## elementary step CH₃CH₂CH* + * → CH₃CH₂C* + H* on Rh(100)
RPBE//rev-vdW-DF2 results
energy barrier for the surface reaction from the adsorbed initial state: 0.12 eV

## surface reaction cyclo[CH(O)CHCHCHCH](ads) → Cp(ads) + O(ads) on Cu(111)
RPBE//rev-vdW-DF2 results
energy barrier for the surface reaction from the adsorbed initial state: 0.35 eV

## reaction SiH₃CH₃* → CH₃* + SiH₃* on Si-terminated tetragonal WSi₂(112) precovered with 14.5 Si per nm², 1.24 nm² cell
rev-vdW-DF2 results
remark: this method missed its lab check on clean surfaces' barriers; the surface itself rearranges; the layer rearranges into a lower form than its reference; an adsorbed state may be short-lived; the search may have missed a lower arrangement of the layer
energy barrier for the surface reaction from the adsorbed initial state: 1.88 eV

## the reaction Ni(dmap)2* → Ni(dmap)* + dmap* on Al/Ni-terminated NiAl(110) precovered with 21.9 Ni per nm², 1.64 nm² cell, dmap: 1-dimethylamino-2-propoxide
r2SCAN+rVV10//rev-vdW-DF2 results
remark: the same calculation in rev-vdW-DF2 missed its lab check on clean surfaces' barriers; may include the slab's own magnetism; the program warned about an electronic state; DFT didn't follow the whole path
energy barrier for the surface reaction from the adsorbed initial state: 0.65 eV
ETS relative to the gas-phase reactant: -3.01 eV

## reaction Ni(CH2CHCH2)(Cp)* → Ni(CH2CCH2)(Cp)* + H* on Ni-terminated δ-Ni2Si(100) (axes b < a < c) precovered with 1.9 CH2CHCH2 per nm², 1.05 nm² cell
rev-vdW-DF2 results
remark: this method missed its lab check on clean surfaces' barriers; the layer rearranges into a higher form than its reference, and a lower one may exist; an adsorbate's ring lies on the surface, and has nearly left its metal; close to its periodic image, so may depend on the cell's size; DFT didn't follow the whole path
energy barrier for the surface reaction from the adsorbed initial state: 1.21 eV

## reaction Al(CH3)2Cl* → Al(CH3)2* + Cl* on Al-terminated θ-CuAl2(001) precovered with 3.8 (Cp) per nm², 1.83 nm² cell
RPBE//rev-vdW-DF2 results
remark: the surface itself rearranges; an adsorbed state may be short-lived; the barrier may be far too high, as the path may not begin at the reactant's lowest pose; the layer rearranges into a higher form than its reference, and a lower one may exist; the search may have missed a lower arrangement of the layer; only an estimate, as no saddle converged
energy barrier for the surface reaction from the adsorbed initial state: 1.08 eV

## bond-breaking step BH₃* → BH₂* + H* on iodine-precovered molybdenum (321), 6.3 I nm⁻², 1.11 nm² cell
r2SCAN+rVV10//rev-vdW-DF2 results
remark: the same calculation in rev-vdW-DF2 missed its lab check on clean surfaces' barriers
energy barrier for the surface reaction from the adsorbed initial state: 0.18 eV
Ea of the reverse step, with the products adsorbed apart as the reference: 0.81 eV
transition-state destabilisation relative to the clean surface, both energies referenced to the gas (positive = less stable): 0.82 eV

## reaction AlH2(N(CH3)2)* → AlH2* + N(CH3)2* on Al/Cu-terminated η2-CuAl(001) (axes b < c < a)
rev-vdW-DF2 results
remark: this method missed its lab check
energy barrier for the surface reaction from the adsorbed initial state: 1.07 eV
ETS relative to the gas-phase reactant: -1.52 eV